According to r2SCAN+rVV10, ClF3 adsorbed on bare bixbyite-structured Y2O3(111) (coverage 0.52 per nm², reacted: split into F2Cl (on Y) and F (on Y), 1 Cl-F bond opened) (remark: the gap nearly closes, so it's sensitive to the cell and method) has a net Bader charge on the adsorbate's original atoms of -1.74 e, a vacuum level shift on adsorption of 0.57 eV and a magnitude of the adsorbate's Hirshfeld spin moment of 0.00 μB.